DFT results

compound & method & remark & result \\
\hline
isolated Ta adatom at a close-packed step edge of W(110) & transition-state theory on r²SCAN+rVV10 & this method missed its lab check on barriers; the slab's magnetism may be an artefact & step-edge diffusion hop rate per path along the lower side of the step at 25 °C 0.059 s⁻¹; step-edge diffusion hop rate per path along the lower side of the step at 100 °C 31 s⁻¹; step-edge diffusion hop rate per path along the lower side of the step at 250 °C 39000 s⁻¹; step-edge diffusion hop rate per path along the lower side of the step at 400 °C 2e+06 s⁻¹ \\
single aluminum adatom at an A-type step, with its square microfacet, on Cu(111) & transition-state theory on RPBE with r²SCAN+rVV10's prefactor & the same calculation in r2SCAN+rVV10 missed its lab check on barriers & step-edge diffusion hop rate per path along the lower side of the step at 25 °C 2.8e+07 s⁻¹; step-edge diffusion hop rate per path along the lower side of the step at 100 °C 3.2e+08 s⁻¹; step-edge diffusion hop rate per path along the lower side of the step at 250 °C 5.2e+09 s⁻¹; step-edge diffusion hop rate per path along the lower side of the step at 400 °C 2.5e+10 s⁻¹ \\
single Ir adatom at an Ta-substituted B-type step of Ir(111), with every second edge atom replaced by Ta & transition-state theory on PBEsol with r²SCAN+rVV10's prefactor & the same calculation in r2SCAN+rVV10 missed its lab check on barriers; the added element's arrangement is assumed & step-edge diffusion hop rate per path along the lower side of the step at 25 °C 9.4e-08 s⁻¹; step-edge diffusion hop rate per path along the lower side of the step at 100 °C 0.00068 s⁻¹; step-edge diffusion hop rate per path along the lower side of the step at 250 °C 17 s⁻¹; step-edge diffusion hop rate per path along the lower side of the step at 400 °C 4700 s⁻¹ \\
a single Mo adatom at a close-packed step, with Sb in every second site of its edge, of Mo(110) & transition-state theory on PBEsol with r²SCAN+rVV10's prefactor & the same calculation in r2SCAN+rVV10 missed its lab check on barriers; the adatom is metastable, as it's lower once it enters or rearranges the surface; the added element's arrangement is assumed & step-edge diffusion hop rate per path along the lower side of the step at 25 °C 0.21 s⁻¹; step-edge diffusion hop rate per path along the lower side of the step at 100 °C 85 s⁻¹; step-edge diffusion hop rate per path along the lower side of the step at 250 °C 78000 s⁻¹; step-edge diffusion hop rate per path along the lower side of the step at 400 °C 3.4e+06 s⁻¹ \\
a single Cu adatom at a B step (with a triangular microfacet) of Ru(0001) & transition-state theory on RPBE with PBEsol's prefactor & the same calculation in r2SCAN+rVV10 missed its lab check on barriers & step-edge diffusion hop rate per path along the lower side of the step at 25 °C 140000 s⁻¹; step-edge diffusion hop rate per path along the lower side of the step at 100 °C 3.9e+06 s⁻¹; step-edge diffusion hop rate per path along the lower side of the step at 250 °C 1.7e+08 s⁻¹; step-edge diffusion hop rate per path along the lower side of the step at 400 °C 1.4e+09 s⁻¹ \\
Rh monomer at an A step, the kind with square microfacets, on Rh(111) & transition-state theory on RPBE with PBEsol's prefactor & the same calculation in r2SCAN+rVV10 missed its lab check on barriers & step-edge diffusion hop rate per path along the lower side of the step at 25 °C 18 s⁻¹; step-edge diffusion hop rate per path along the lower side of the step at 100 °C 3500 s⁻¹; step-edge diffusion hop rate per path along the lower side of the step at 250 °C 1.5e+06 s⁻¹; step-edge diffusion hop rate per path along the lower side of the step at 400 °C 4.1e+07 s⁻¹ \\
a single Ag adatom at an A step (with a square microfacet) of Co(0001) & transition-state theory on RPBE & the same calculation in r2SCAN+rVV10 missed its lab check on barriers; only a scale, as the barrier is under 3 kT & step-edge diffusion hop rate per path along the lower side of the step at 250 °C 9.7e+10 s⁻¹; step-edge diffusion hop rate per path along the lower side of the step at 400 °C 1.9e+11 s⁻¹ \\
single Al adatom at an Si-substituted B-type step of Al(111), with every second edge atom replaced by Si & transition-state theory on PBEsol with r²SCAN+rVV10's prefactor & the same calculation in r2SCAN+rVV10 missed its lab check on barriers; the added element's arrangement is assumed & step-edge diffusion hop rate per path along the lower side of the step at 25 °C 1.1e+06 s⁻¹; step-edge diffusion hop rate per path along the lower side of the step at 100 °C 2.3e+07 s⁻¹; step-edge diffusion hop rate per path along the lower side of the step at 250 °C 7.2e+08 s⁻¹; step-edge diffusion hop rate per path along the lower side of the step at 400 °C 4.9e+09 s⁻¹ \\